{"compound": "Al2Ru(1 0 1) surface", "space_group": "I4/mmm", "system": "14.6 Å thick layer", "method": "r2SCAN", "surface energy σ [J/m^2]": 2.48}
{"compound": "Ag6Au5Sn(0 0 1) surface", "space_group": "Immm", "system": "18.4 Å thick layer", "method": "PET-MAD-S 1.6 (machine-learned potential)", "surface energy σ [J/m^2]": 1.06}
{"compound": "FLa2NSe(1 1 0) surface", "space_group": "C2/m", "system": "15.1 Å thick layer", "method": "PBEsol", "surface energy σ [J/m^2]": 0.88}
{"compound": "Au2CuSn4(1 1 0) surface", "space_group": "C2/m", "system": "3.9 Å thick layer", "method": "r2SCAN", "surface energy σ [J/m^2]": 0.61}
{"compound": "CuF3Fr(1 0 0) surface", "space_group": "I4/mcm", "system": "13.3 Å thick layer", "method": "PET-MAD-S 1.6 (machine-learned potential)", "surface energy σ [J/m^2]": 0.37}
{"compound": "MnZr4(1 1 0) surface", "space_group": "I4/m", "system": "11.0 Å thick layer", "method": "HSE06", "remark": "doubtful: it includes the strain energy of another functional's geometry", "surface energy σ [J/m^2]": 1.61}
{"compound": "ClCsO2(1 0 0) surface", "space_group": "Cmcm", "system": "9.7 Å thick layer", "method": "r2SCAN", "surface energy σ [J/m^2]": 0.23}
{"compound": "NiPt2Y3(1 0 1) surface", "space_group": "P4/mmm", "system": "13.0 Å thick layer", "method": "PBEsol", "surface energy σ [J/m^2]": 1.52}
{"compound": "BaSrMgIn", "space_group": "F-43m", "system": "(110) surface, 5.8 Å film", "method": "vdW-DF", "remark": "doubtful: it includes the strain energy of another functional's geometry", "surface energy σ [J/m^2]": 0.61}
{"compound": "Ag2Ga2Zn3(0 0 1) surface", "space_group": "C2/m", "system": "6.5 Å thick layer", "method": "r2SCAN+SOC", "remark": "doubtful: it includes the strain energy of another functional's geometry", "surface energy σ [J/m^2]": 0.63}
{"compound": "U2N3", "space_group": "P-3m1", "system": "(0001) surface, 17.0 Å film", "method": "MS1", "remark": "doubtful: it includes the strain energy of another functional's geometry", "surface energy σ [J/m^2]": 1.09}
{"compound": "Se5Tl2(1 1 0) surface", "space_group": "C2/m", "system": "12.3 Å thick layer", "method": "HSE06", "surface energy σ [J/m^2]": 0.06}
{"compound": "NiAu4Zn3", "space_group": "P4/mmm", "system": "(110) surface, 4.4 Å film", "method": "SOGGA", "remark": "doubtful: it includes the strain energy of another functional's geometry", "surface energy σ [J/m^2]": 1.17}
{"compound": "Co4IrRh2(1 0 0) surface", "space_group": "C2/m", "system": "8.5 Å thick layer", "method": "HSE06", "remark": "doubtful: it includes the strain energy of another functional's geometry", "surface energy σ [J/m^2]": 1.92}
{"compound": "Mo2Ti2V(0001) surface", "space_group": "R-3m", "system": "18.0 Å thick layer", "method": "HSEsol", "remark": "doubtful: it includes the strain energy of another functional's geometry", "surface energy σ [J/m^2]": 2.69}
{"compound": "Mo2Si6W(0 0 1) surface", "space_group": "Fmmm", "system": "13.6 Å thick layer", "method": "SG4", "remark": "doubtful: it includes the strain energy of another functional's geometry", "surface energy σ [J/m^2]": 2.56}